When NaCu₄Rh₈O₁₆ (P-6m2) is calculated with r2SCAN (remark: the magnetic order is undecided), the highest magnetic moment on any atom is 0.19 μ_B, the spontaneous magnetization is 0.10 T, the unsigned degree of spin polarisation at E_F is 78 % and the E(lowest non-FM order) − E(FM) is 0.0 meV per magnetic atom.
We ran HSE06 on LiTaO₂ (P6₃/mmc) and found that its calculated direct gap E_g^dir is 2.84 eV and its calculated E_g^SOC is 2.61 eV.